With HSE06 ΔSCF on r²SCAN geometries, we obtain for a random atom in amorphous InGaZnO4 of low density (5.53 g/cm³) (defect-free) (remark: not checked against measurements; a learned potential made the glass) a mean O 1s binding energy of the 10 sites bound to 1 In, 1 Ga and 1 Zn minus that of all O atoms in the defect-free film of -0.14 eV, a mean O 1s binding energy of the 4 sites bound to 1 In, 1 Ga and 2 Zn minus that of all O atoms in the defect-free film of 0.29 eV, an average Zn 2p binding energy shift of 16 sites with respect to the Zn average in the defect-free film of 0.00 eV, a shift in Zn 2p core-electron binding energy (ΔCEBE) from the Zn average of the film without defects, minimum of 16 sites of -0.39 eV, a maximum ΔEB(Zn 2p) over 16 sites, referenced to the mean for Zn in the defect-free film of 0.35 eV and an intersite spread in the chemical shift of the Zn 2p photoelectron binding energy (1σ, 16 sites) of 0.21 eV.